Calculated properties

At the PBE level, AlV₁₂Sm₂Si₁₁ (space group P-6m2, no. 187) shows an average volume per atom of 15.0 Å^3/atom.
At the r²SCAN level, ordered Sn₀.₅Si₀.₁₂₅Ge₀.₃₇₅ (space group P3m1, no. 156) (under biaxial strain of +3% in the (0001) plane) shows an average volume per atom of 29.8 Å^3/atom.